Crystal	Space group	Case	Theory	V/N [Å3/atom]
Cs<sub>2</sub>NaNbSe<sub>4</sub>	I-42m, No. 121	-	r2SCAN meta-GGA	35.6
Al<sub>4</sub>NP<sub>2</sub>Sb	P-4m2, No. 115	-0.8% (110) biaxial strain	DFT (PBEsol)	18.8